Calculated properties

Calculations on HfCl4 adsorbed on a full inhibitor layer of acetylacetone (enol) (bound by Hacac + OH* → C5H7O2* + H2O; 3.3 per nm²) on amorphous HfO2 with 6.7 OH per 100 Å² of surface (1.19 nm² periodic slab model) with transition-state theory on rev-vdW-DF2//r²SCAN+rVV10 (remark: not checked against measurements; one patch of a glass that a learned potential made; the adsorbed precursor has a lower state, perhaps behind a barrier; with estimated vibrations) yield a log10 of the molecular desorption rate constant in s⁻¹ at 150 °C of 12.7.

With optB88-vdW//r²SCAN+rVV10, we obtain for the reaction [C8H17S]* + MoO2Cl2 → Cl* + [C8H17S]MoO2Cl* at a full inhibitor layer of 1-octanethiol (bound by OctSH → C8H17S* + ½ H2; 5.6 per nm²), less one molecule per cell, on bare TiN(100) (1.78 nm² cell) (remark: not checked against measurements; in the adsorbed product the ligand only bridges to the surface; other bonds change too; the reference layer relaxed to a lower form) a reaction energy to the adsorbed products, relative to the separated reactants of -2.36 eV.

With transition-state theory on rev-vdW-DF2//r²SCAN+rVV10, we obtain for the reaction Ru(tmm)(CO)3 → C7H5O3Ru* + H* (by C-H scission; Ru(tmm)(CO)3 = tricarbonyl(trimethylenemethane)ruthenium) at a full inhibitor layer of 1,3-diisopropylimidazol-2-ylidene (bound by IiPr → C9H15N2* + ½ H2; 1.9 per nm²) on Ru (0001), bare (supercell area 1.57 nm², p_gas = 10 Pa) (remark: not checked against measurements; assumes that the H is carried off; the inhibitors move aside, over an unknown barrier; with estimated vibrations) a log10 of the site-normalised net rate (s⁻¹) at 150 °C, parallel reactions not considered of -8.4, a log10 of the site-normalised net rate (s⁻¹) at 250 °C, parallel reactions not considered of -7.0 and a log10 of the site-normalised net rate (s⁻¹) at 350 °C, parallel reactions not considered of -6.1.

Calculations on the reaction Ru(EtCp)2 → C14H17Ru* + H* (by C-H scission; Ru(EtCp)2 = bis(ethylcyclopentadienyl)ruthenium) at a full inhibitor layer of butanethiol (bound by BuSH → C4H9S* + ½ H2; 6.1 per nm²), less one molecule per cell, on bare W(110) (1.48 nm² cell) with r²SCAN+rVV10 (remark: not checked against measurements; the reference layer relaxed to a lower form) yield a reaction energy to the adsorbed products, relative to the separated reactants of 0.47 eV.

With optB88-vdW//r²SCAN+rVV10, we obtain for the reaction [C6H5O]* + MoCl5 → Cl* + [C6H5O]MoCl4 at a full inhibitor layer of phenol (bound by phenol + OH* → C6H5O* + H2O; 4.1 per nm²) on amorphous SiO2 with 4.1 OH per 100 Å² of surface (1.45 nm² periodic slab model) (remark: not checked against measurements; one patch of a glass that a learned potential made; the slab has a lower form) an energy of the transition state with respect to the separated reactants of 1.88 eV, an energy barrier with respect to the adsorbed state of 2.76 eV, a reaction energy to the adsorbed products, relative to the separated reactants of 0.05 eV and a reaction energy to the fully separated products, referenced to the separated reactants of 0.81 eV.